formula, symmetry, theory, magnitude of the Bi quadrupole coupling constant [MHz], highest-frequency Bi NQR line [MHz]
tetragonal Au7 Bi2 Ga1, P-4m2, DFT (r2SCAN), 145, 24.1